Relaxed structures from a DFT study of a Si vacancy near the interface of SiO2 on the polar faces of 4H-SiC (model 4)

They can include metastable forms and reference structures, such as a clean host or a free molecule. Learned potentials proposed many of the starting structures, and made any amorphous part.

A periodic cell (C184H16O124Si235, charge -4), relaxed in HSE06:
559
Lattice="10.6704 11.089 0 -11.524 11.089 0 -0.2095 -0.4619 25.8273" pbc="T T T"
C -0.883 9.212 0.569
C -1.31 20.3 0.569
C 0.76 3.328 0.728
C -2.216 4.121 0.663
C -3.922 9.959 0.69
C 7.175 9.958 0.679
C -9.88 11.479 0.736
C 1.217 11.481 0.73
C -1.793 12.21 0.723
C 9.309 12.212 0.737
C -4.817 13.005 0.706
C 6.282 13.007 0.697
C 0.334 14.422 0.72
C -2.643 15.212 0.662
C 2.949 5.526 0.784
C -0.047 6.278 0.765
C -3.051 7.028 0.813
C 5.066 7.737 0.844
C -8.913 8.558 0.782
C 2.184 8.557 0.772
C -6.917 10.661 0.765
C 4.179 10.663 0.759
C 3.341 13.658 0.85
C -5.605 15.803 0.828
C 5.493 15.8 0.828
C 2.517 16.618 0.801
C -0.47 17.371 0.783
C -3.481 18.12 0.812
C -6.027 7.732 0.85
C -7.756 13.659 0.852
Si 1.68 6.784 1.327
Si -1.323 7.519 1.339
Si -2.175 10.458 1.281
Si 8.911 10.458 1.28
Si -5.205 11.237 1.282
Si 5.89 11.234 1.281
Si -3.072 13.458 1.322
Si 8.017 13.459 1.325
Si 1.254 17.873 1.336
Si -1.759 18.607 1.337
Si 0.377 20.83 1.336
Si 0.345 1.608 1.371
Si 2.48 3.82 1.383
Si -0.505 4.575 1.366
Si -3.474 5.302 1.404
Si 4.64 6.009 1.392
Si -4.324 8.236 1.409
Si 6.762 8.241 1.411
Si 0.814 9.744 1.357
Si -8.175 11.929 1.405
Si 2.92 11.924 1.425
Si -0.083 12.696 1.368
Si 2.052 14.897 1.388
Si -0.929 15.657 1.367
Si -3.902 16.394 1.402
Si 4.217 17.087 1.392
Si -7.255 8.965 1.543
Si -6.081 14.148 1.545
Si 5.013 14.138 1.547
Si 3.833 8.971 1.558
C -0.496 4.556 3.249
C 1.661 6.78 3.204
C -1.331 7.524 3.233
C 0.797 9.724 3.232
C -2.186 10.46 3.193
C 8.915 10.458 3.193
C -5.173 11.215 3.21
C 5.932 11.216 3.177
C -0.073 12.695 3.22
C -3.058 13.439 3.224
C 8.043 13.439 3.226
C 1.237 17.878 3.24
C -1.759 18.615 3.235
C 0.371 20.811 3.231
C 0.365 1.597 3.25
C 2.491 3.809 3.27
C -3.472 5.292 3.283
C 4.655 6.016 3.281
C -4.32 8.255 3.284
C 6.775 8.257 3.282
C -8.168 11.931 3.284
C 2.927 11.93 3.285
C 2.062 14.898 3.274
C -0.922 15.649 3.25
C -3.9 16.383 3.281
C 4.23 17.102 3.284
C -7.285 8.982 3.37
C 3.807 8.984 3.368
C -6.048 14.148 3.37
C 5.05 14.145 3.37
Si 0.783 3.329 3.885
Si -2.191 4.058 3.893
Si 2.924 5.555 3.889
Si -0.037 6.298 3.872
Si -3.024 7.024 3.893
Si -6.006 7.735 3.933
Si 5.071 7.756 3.945
Si -0.892 9.243 3.877
Si -3.883 9.985 3.866
Si 7.19 9.992 3.872
Si -6.863 10.724 3.912
Si -9.883 11.45 3.882
Si -1.761 12.193 3.863
Si 9.318 12.191 3.855
Si -4.741 12.923 3.903
Si 6.346 12.903 3.911
Si 3.328 13.637 3.942
Si -7.767 13.664 3.929
Si 0.354 14.397 3.895
Si -2.619 15.149 3.89
Si -5.604 15.894 3.931
Si 5.5 15.875 3.933
Si 2.505 16.618 3.886
Si -0.481 17.377 3.866
Si -3.469 18.119 3.892
Si 1.651 19.583 3.902
Si -1.343 20.329 3.867
Si 2.077 8.502 3.972
Si 4.219 10.719 3.985
Si 1.22 11.444 3.954
C 2.036 8.354 5.735
C 4.376 10.763 5.743
C 1.107 11.559 5.72
C 0.786 3.318 5.764
C -2.191 4.056 5.775
C 2.948 5.513 5.767
C -0.082 6.267 5.755
C -3.043 7.019 5.775
C -6.019 7.75 5.8
C 5.077 7.752 5.799
C -0.914 9.242 5.752
C -3.898 9.982 5.759
C 7.235 9.969 5.761
C -6.87 10.717 5.788
C -9.875 11.451 5.766
C -1.807 12.191 5.753
C 9.329 12.192 5.75
C -4.756 12.925 5.787
C 6.371 12.95 5.791
C -7.747 13.651 5.797
C 3.349 13.663 5.797
C 0.358 14.44 5.77
C -2.618 15.143 5.772
C -5.595 15.885 5.799
C 5.501 15.888 5.801
C 2.506 16.632 5.766
C -0.484 17.384 5.754
C -3.464 18.106 5.774
C 1.652 19.588 5.778
C -1.325 20.331 5.754
Si 2.065 2.097 6.397
Si -0.917 2.825 6.398
Si 1.225 5.063 6.371
Si -1.756 5.779 6.387
Si -4.742 6.516 6.415
Si 6.335 6.536 6.412
Si 3.318 7.311 6.381
Si 0.42 8.026 6.373
Si -2.597 8.753 6.385
Si -5.588 9.482 6.411
Si 5.46 9.524 6.393
Si -8.586 10.226 6.397
Si -0.435 10.98 6.369
Si 10.605 10.967 6.385
Si -3.468 11.701 6.406
Si 7.616 11.692 6.401
Si -6.454 12.437 6.419
Si 4.63 12.382 6.403
Si 1.63 13.12 6.383
Si -1.33 13.899 6.392
Si 6.784 14.645 6.413
Si -4.318 14.652 6.413
Si -7.316 15.393 6.393
Si 3.782 15.371 6.394
Si 0.79 16.134 6.378
Si -2.19 16.87 6.388
Si 2.937 18.346 6.398
Si -0.059 19.099 6.391
Si -3.042 19.841 6.385
C -0.057 -0.116 8.281
C 2.073 2.102 8.284
C -0.911 2.82 8.305
C -3.884 3.562 8.315
C 1.224 5.045 8.263
C -1.766 5.778 8.284
C -4.757 6.52 8.3
C 6.34 6.52 8.298
C -7.735 7.262 8.285
C 3.361 7.259 8.282
C 0.365 8.007 8.283
C -2.621 8.747 8.283
C 8.481 8.746 8.284
C -5.595 9.485 8.312
C 5.506 9.486 8.31
C -8.584 10.229 8.288
C -0.486 10.974 8.278
C -3.471 11.698 8.309
C 7.63 11.697 8.306
C -6.449 12.432 8.313
C 4.654 12.435 8.312
C 1.646 13.193 8.283
C -1.338 13.908 8.304
C -4.314 14.65 8.312
C -7.305 15.385 8.276
C 3.792 15.389 8.276
C 0.797 16.136 8.267
C -2.192 16.868 8.282
C -0.059 19.098 8.285
C 2.517 10.231 8.442
Si -1.35 1.096 8.932
Si 0.793 3.342 8.908
Si -2.181 4.062 8.928
Si -5.181 4.784 8.904
Si 2.937 5.546 8.868
Si -0.047 6.288 8.873
Si -3.046 7.017 8.884
Si -6.032 7.758 8.915
Si 5.047 7.776 8.898
Si -9.013 8.496 8.889
Si 2.099 8.558 8.851
Si -0.895 9.257 8.873
Si -3.879 9.977 8.93
Si 7.191 9.976 8.925
Si -6.879 10.708 8.935
Si 4.163 10.694 8.9
Si 1.275 11.428 8.851
Si -9.869 11.471 8.887
Si -1.751 12.173 8.926
Si -4.739 12.928 8.937
Si 6.338 12.921 8.931
Si 3.357 13.648 8.876
Si -7.735 13.674 8.891
Si 0.379 14.405 8.903
Si -2.6 15.142 8.926
Si -5.607 15.884 8.903
Si 2.51 16.606 8.873
Si -0.48 17.354 8.879
Si -3.484 18.105 8.883
Si -1.347 20.34 8.889
C 2.939 5.507 10.747
C 2.514 16.599 10.746
C -1.347 1.091 10.848
C 0.793 3.339 10.813
C -2.172 4.062 10.841
C -5.185 4.782 10.796
C -0.049 6.264 10.758
C -3.057 7.013 10.76
C -6.038 7.762 10.815
C 5.058 7.764 10.812
C -9.012 8.494 10.77
C 2.078 8.471 10.785
C -0.908 9.258 10.769
C -3.885 9.98 10.84
C 7.216 9.981 10.843
C -6.882 10.702 10.847
C -9.86 11.481 10.761
C 1.219 11.501 10.776
C -1.778 12.183 10.849
C -4.744 12.932 10.841
C 6.359 12.931 10.844
C -7.731 13.662 10.765
C 3.367 13.662 10.763
C 0.363 14.433 10.815
C -2.601 15.153 10.839
C -5.613 15.873 10.794
C -0.478 17.36 10.756
C -3.486 18.103 10.76
C -1.335 20.347 10.773
C 4.238 10.708 10.87
Si 1.67 6.753 11.346
Si -1.325 7.517 11.312
Si -10.285 9.755 11.347
Si 0.828 9.761 11.332
Si 1.242 17.833 11.339
Si -1.764 18.602 11.314
Si 0.367 1.608 11.402
Si 2.526 3.791 11.402
Si -3.482 5.287 11.404
Si -6.47 6.021 11.383
Si 4.622 6.033 11.38
Si -4.315 8.251 11.419
Si 6.769 8.256 11.417
Si -8.155 11.97 11.423
Si 2.938 11.956 11.412
Si -0.055 12.693 11.407
Si -6.054 14.15 11.433
Si 5.04 14.138 11.431
Si 2.099 14.864 11.4
Si -3.911 16.378 11.402
Si -2.615 2.345 11.481
Si -0.468 4.587 11.482
Si -7.334 8.973 11.472
Si 3.753 8.984 11.458
Si -2.171 10.446 11.502
Si 8.912 10.445 11.506
Si -5.166 11.207 11.472
Si 5.922 11.206 11.48
Si -3.035 13.432 11.48
Si -0.893 15.669 11.481
C -1.339 7.509 13.135
C -1.769 18.601 13.134
C 1.703 6.683 13.198
C -10.242 9.805 13.191
C 0.852 9.806 13.192
C 1.278 17.783 13.184
C 0.355 1.611 13.265
C 2.644 3.658 13.309
C -3.521 5.274 13.293
C -6.491 6.028 13.259
C 4.605 6.029 13.26
C -4.314 8.244 13.316
C 6.781 8.246 13.318
C -8.116 12.125 13.346
C 2.98 12.13 13.348
C -0.082 12.709 13.276
C 2.216 14.749 13.311
C -3.95 16.365 13.291
C -2.626 2.359 13.413
C -5.172 11.21 13.379
C 5.935 11.213 13.393
C -3.059 13.45 13.412
C -6.216 14.099 13.355
C 4.884 14.097 13.358
C -0.439 4.608 13.496
C -7.36 8.974 13.452
C 3.735 8.974 13.46
C -2.173 10.413 13.546
C 8.928 10.411 13.547
C -0.867 15.703 13.496
Si -2.987 7.015 13.802
Si 1.247 11.513 13.848
C -7.743 13.663 13.769
C 3.354 13.661 13.773
Si -3.422 18.107 13.802
Si 0.867 3.286 13.946
Si -5.276 4.769 13.874
Si 2.938 5.456 13.857
Si 0.01 6.48 13.922
Si -6.004 7.706 13.912
Si 5.085 7.712 13.912
Si 1.907 8.426 13.903
Si -0.735 9.106 13.92
Si -9.849 11.512 13.853
Si -5.706 15.865 13.873
Si 2.512 16.543 13.853
Si -0.42 17.568 13.912
Si 1.479 19.512 13.907
Si -1.168 20.194 13.92
Si -1.314 1.106 13.989
Si -2.221 4.114 14.006
Si -6.906 10.755 13.956
Si 4.19 10.758 13.953
Si -1.741 12.197 13.993
Si 6.308 12.949 13.997
Si -4.792 12.952 13.992
Si 0.438 14.374 13.95
Si -2.652 15.206 14.005
Si -3.954 9.937 14.051
Si 7.139 9.937 14.057
H -7.76 13.677 14.861
H 3.337 13.68 14.865
C 0.386 8.014 15.134
C -0.038 19.102 15.129
O -2.664 6.983 15.421
O -3.084 18.07 15.419
O -5.438 4.896 15.509
O 2.826 5.411 15.499
O -5.733 7.501 15.535
O 5.365 7.497 15.535
O -10.02 11.535 15.507
O 1.072 11.54 15.507
O -5.86 15.981 15.509
O 2.39 16.524 15.493
O -1.037 1.208 15.627
O 0.89 3.018 15.597
O -2.474 4.357 15.638
O -6.859 10.668 15.605
O 4.245 10.675 15.607
O -1.473 12.301 15.633
O -4.611 13.007 15.632
O 6.5 13.02 15.637
O 0.457 14.116 15.603
O -2.906 15.443 15.637
O -4.345 9.858 15.686
O 6.759 9.852 15.694
Si 0.042 12.629 16.149
Si 0.473 1.538 16.151
H 0.394 8.08 16.215
H -0.033 19.162 16.21
Si -2.638 5.751 16.469
Si -5.486 6.202 16.48
Si 5.61 6.2 16.479
Si -3.067 16.839 16.468
Si -5.662 10.206 16.597
Si 5.438 10.209 16.597
Si 2.901 5.489 17.098
Si 2.474 16.582 17.094
Si -4.815 12.927 17.222
Si 6.289 12.928 17.224
O -4.054 6.022 17.276
O -4.48 17.11 17.275
O -1.322 5.757 17.402
O -1.748 16.844 17.397
O 1.447 6.094 17.522
O -6.789 6.259 17.454
O 4.31 6.252 17.456
O 1.021 17.183 17.525
O -5.291 11.438 17.567
O 5.815 11.439 17.568
O -6.014 13.942 17.577
O 5.091 13.944 17.582
O 0.568 1.457 17.745
O 0.136 12.549 17.745
O -6.251 9.201 17.755
O 4.849 9.204 17.757
O 3.19 4.112 17.903
O 2.771 15.203 17.891
Si -0.02 6.217 18.218
O -3.532 13.101 18.213
O 7.573 13.103 18.216
Si -0.449 17.304 18.215
O -0.339 7.772 18.563
Si -7.059 14.524 18.648
Si 4.041 14.527 18.647
O -0.767 18.862 18.555
O -0.596 10.387 19.128
O -1.025 21.477 19.126
Si 0.238 0.88 19.208
Si -0.19 11.969 19.206
Si -6.526 9.623 19.307
Si 4.571 9.629 19.306
O 0.051 5.259 19.543
O -7.589 10.831 19.481
O 3.506 10.837 19.477
O -7.776 13.38 19.487
O 3.317 13.387 19.485
O -0.383 16.348 19.541
Si -0.022 8.958 19.612
Si -0.452 20.046 19.606
O -6.128 15.401 19.667
O 4.969 15.407 19.667
O -0.99 1.768 19.797
O -9.523 9.016 19.755
O 1.577 9.016 19.76
O -1.423 12.852 19.796
Si -3.042 13.044 19.77
Si 8.059 13.047 19.773
O -5.144 9.978 20.008
O 5.952 9.991 20.008
O -9.94 12.037 20.11
O 1.155 12.042 20.108
O 2.252 6.479 20.225
O -7.084 8.369 20.177
O 4.017 8.376 20.179
Si -8.322 12.071 20.202
Si 2.773 12.076 20.198
O 1.816 17.567 20.225
O -3.183 3.366 20.38
O -3.612 14.452 20.378
Si -8.58 8.028 20.619
Si 2.523 8.029 20.622
O -3.589 11.84 20.724
O 7.52 11.841 20.728
Si 1.082 5.474 20.753
Si -5.085 14.98 20.848
Si 6.013 14.985 20.848
Si 0.648 16.559 20.751
O 8.245 9.276 20.947
O -2.85 9.281 20.954
O -0.535 8.501 21.076
Si -4.047 10.336 21.097
Si 7.051 10.338 21.097
O -0.964 19.585 21.068
O 1.795 4.17 21.397
O 1.362 15.258 21.396
O -5.731 13.7 21.585
O 5.367 13.705 21.583
O -2.518 6.765 21.745
O -2.945 17.846 21.739
Si -1.941 8.275 21.82
O -7.885 12.196 21.766
O 3.213 12.201 21.761
Si -2.372 19.356 21.809
O -4.536 5.153 21.851
O -4.965 16.236 21.85
O 0.392 6.2 22.019
O -0.044 17.287 22.017
O -8.961 8.214 22.194
O 2.144 8.212 22.197
Si -6.955 13.275 22.528
Si 4.143 13.278 22.526
O -4.569 10.062 22.608
O 6.536 10.061 22.608
Si -3.605 6.109 22.759
Si -4.035 17.195 22.756
Si 2.423 4.377 22.899
O -7.744 14.627 22.929
O 3.354 14.632 22.923
Si 1.996 15.465 22.896
Si 1.38 7.037 23.033
Si 0.949 18.122 23.024
O 2.59 5.954 23.295
O 2.164 17.045 23.287
O -4.472 7.379 23.369
O 6.624 7.377 23.358
O -1.9 8.587 23.414
O -2.32 19.666 23.406
Si -4.866 8.942 23.754
Si 6.229 8.939 23.752
O -2.868 5.172 23.89
O -6.322 12.666 23.89
O 4.775 12.673 23.887
O -3.297 16.256 23.887
O -6.472 9.032 23.966
O 4.628 9.036 23.965
O 0.982 1.426 24.134
O -0.985 3.253 24.111
O 1.458 3.907 24.07
O -0.015 10.068 24.089
O 0.564 12.519 24.128
O -3.879 13.645 24.069
O 7.216 13.652 24.064
O -1.41 14.343 24.107
O 1.03 15.006 24.069
O -0.44 21.15 24.094
O 0.318 7.477 24.162
O -8.559 10.74 24.171
O 2.54 10.74 24.16
O -0.099 18.564 24.167
Si -0.719 8.696 24.546
Si -1.148 19.776 24.539
Si -2.451 3.733 24.608
Si -2.875 14.819 24.606
Si 0.462 2.842 24.719
Si -10.053 11.094 24.717
Si 1.049 11.095 24.718
Si 0.04 13.93 24.715
Si -7.637 9.623 24.913
Si 3.458 9.626 24.916
Si -5.256 13.377 24.893
Si 5.84 13.381 24.892
O -4.08 9.446 25.07
O 7.039 9.423 25.061
O -8.652 8.332 25.233
O 2.438 8.335 25.219
O -5.78 14.93 25.249
O 5.32 14.939 25.248
H 2.79 5.063 25.523
H -0.276 5.8 25.5
H -2.008 11.754 25.452
H 9.108 11.764 25.466
H 2.342 16.162 25.539
H -0.68 16.895 25.517
H -3.728 17.653 25.55
H -3.301 6.562 25.551
H -6.298 7.278 25.587
H 4.795 7.282 25.581
H -7.896 13.206 25.588
H 3.196 13.203 25.586
